DFT results

* orthorhombic LaAlRu (space group Imma, no. 74): DFT-r2SCAN (remark: doubtful: it includes the strain energy of another functional's geometry) mixing enthalpy with respect to Fd-3m LaRu2 and Fd-3m LaAl2 -151.4 meV/atom